DFT results

Crystal; System; Method; Remark; Result
slab model of the tetragonal ZrO₂ (100) surface (P42/nmc, free-standing, 8 cation layers); hkl in the 3.6 × 3.6 × 5.2 Å cell setting, 3 NH₃/37 Å² adsorbed on each face; one-shot HSE06 on r2SCAN+rVV10 orbitals and geometries; "not checked against measurements; some molecules are loosely bound and turn easily; sensitive to the arrangement of H; the k-mesh can miss a band edge"; EA (bulk band edge, mean of both faces) 0.51 eV
a free-standing (001) film of 12 cation layers cut from polar orthorhombic (Pca21) HfO2; polar axis c, with 1 × (F⁻ added on the positive face and O replaced by F on the negative face) per 26 Å² cell; r2SCAN+rVV10; "not checked against measurements; the k-mesh can miss a band edge"; "bulk-referenced electron affinity (positive polarization face) 2.00 eV; χ (bulk CBM, P⁻ surface) 2.37 eV"
a free-standing (011) film of 5 cation layers cut from monoclinic (P21/c) Hf0.5Zr0.5O2; Hf and Zr in alternate planes, bare; r2SCAN+rVV10; "not checked against measurements; the k-mesh can miss a band edge"; "χ (from bulk CBM, face with higher E_vac) 2.48 eV; depth of the bulk conduction band minimum below vacuum on the lower-vacuum-level side 2.08 eV"
freestanding corundum-type Al₂O₃ (α phase, R-3c) nanosheet with (11-20) faces and a thickness of 2 cation layers; indices in the a, b, c = 4.8, 4.8, 13.0 Å setting, adsorbate-free; one-shot HSE06 on r2SCAN+rVV10 orbitals and geometries; "not checked against measurements; it may have no barrier to the lower form; only metastable; the k-mesh can miss a band edge"; EA (bulk band edge, mean of both faces) 1.10 eV
freestanding (0001)-oriented film of wurtzite AlN (P63mc, 6 cation layers thick); 2×2 cell (33 Å²), adsorbed ion pairs at 3 per cell, Cl⁻ on the positive face, H⁺ on the negative face; one-shot HSE06 on r2SCAN+rVV10 orbitals and geometries; "not checked against measurements; sensitive to the arrangement of H; the k-mesh can miss a band edge"; "bulk-referenced electron affinity (positive polarization face) 3.67 eV; χ (bulk CBM, P⁻ surface) -0.77 eV"
a free-standing (101) film of 6 cation layers cut from rutile (P42/mnm) TiO2; 2×1 cell, with 5 HF taken up on each face per 50 Å² cell; r2SCAN+rVV10; "not checked against measurements; some molecules are loosely bound and turn easily; sensitive to the arrangement of H; the k-mesh can miss a band edge"; EA (bulk band edge, mean of both faces) 5.41 eV
substrate-free (-201) film of beta-Ga₂O₃ (C2/m) made up of 6 cationic layers; indexed on a 12.2 × 3.0 × 5.8 Å cell, 2×1 cell, with 2 × (O replaced by 2 F) on each face per 45 Å² cell; one-shot HSE06 on r2SCAN+rVV10 orbitals and geometries; "not checked against measurements; the k-mesh can miss a band edge"; EA (bulk band edge, mean of both faces) 5.24 eV
free-standing rutile (P42/mnm) SnO₂(101) slab with 5 cation layers; clean surface; r2SCAN+rVV10; "not checked against measurements; the k-mesh can miss a band edge"; EA (bulk band edge, mean of both faces) 6.03 eV
freestanding (11-20)-oriented film of wurtzite ZnO (P63mc, 10 cation layers thick); double-sided HF adsorption, 3 per side per 29 Å² cell; one-shot HSE06 on r2SCAN+rVV10 orbitals and geometries; "not checked against measurements; sensitive to the arrangement of H; the k-mesh can miss a band edge"; EA (bulk band edge, mean of both faces) 5.29 eV